Simulation summary

1. CoIr (I41/amd, no. 141), (001) facet, 9.3 Å film: PBEsol (remark: doubtful) mean nearest-neighbour distance 2.521 Å, vertical distance between the film's topmost and bottommost nuclei 7.283 Å, minimum distance between any two atoms 2.500 Å